ZnCdAl₃GaO₈ in P1̄ by r2SCAN -> E_f -2.4 eV atom⁻¹
LaYO3 in P-3m1 by HSE06 -> theoretical minimum direct energy gap 5.479 eV
trigonal Se by rVV10 (remark: without LO-TO splitting) -> highest-frequency Γ mode without LO–TO splitting 193 1/cm [experiment: highest zone-centre phonon 29.5 meV (trigonal, A1 mode, Raman)]
MoPt2-type VPt₂, biaxial ε_∥ = -1%, (001) plane by HSE06 -> lowest ω_opt(Γ) (< 0 if imaginary) 112.5 1/cm
NbMoN in P4/nmm by vdW-DF3-opt2 -> E_f -0.9 eV atom⁻¹
CdZnIn₄O₈ in R3m, biaxial ε_∥ = +1.6%, (0001) plane by MACE-MPA-0 (machine-learned potential) (remark: without LO-TO splitting) -> highest-frequency Γ mode without LO–TO splitting 575 1/cm
TiPtAg in I4mm, on the lattice of TiNiAg by HSE12s -> lowest ω_opt(Γ) (< 0 if imaginary) 164.6 1/cm
YMnSi in P4/nmm by rVV10 -> mean atomic volume 18 Å3/atom
Li3VS3Se in R3m by vdW-DF3-opt1 -> mean atomic volume 25 Å3/atom
RhPt5 in C2/m by r2SCAN -> E_f 0.0 eV atom⁻¹
In6AlP6Sb in R3m by r2SCAN -> mean atomic volume 26 Å3/atom
FeO₄ in I4̄2m, P = 6 GPa by HSE06+D3 (remark: doubtful: two programs disagree under rVV10) -> nearest-neighbor distance averaged over all atoms 1.568 angstrom, Fe-site bond length averaged over the 4 nearest neighbours 1.568 angstrom